DFT results

VSnRbCl₆ (P312) by r2SCAN+U+rVV10 -> formation energy relative to the convex hull 87 meV per atom, theoretical density 2.79 g/cm3, formation enthalpy with spin-orbit coupling -1.520 eV atom⁻¹